Simulation summary

compound & space group & case & theory & calculated E$_{LUMO}$ − E$_{HOMO}$ [eV] \\
\hline
TaNbP2 & Pc & neutral P interstitial, 32-atom cell & hybrid DFT (HSE06) & 0.000 \\